Simulation summary

* tetragonal intermetallic Nb2VFe [No. 123]: DFT-r2SCAN total magnetic moment per atom 0.00 μ_B/atom